DFT results

Calculations on a neutral Sb interstitial in In4PAs2Sb (P-4m2) (32-atom cell) with hybrid DFT (HSE06) yield a calculated energy of the lowest unoccupied state relative to the highest occupied state of 0.000 eV.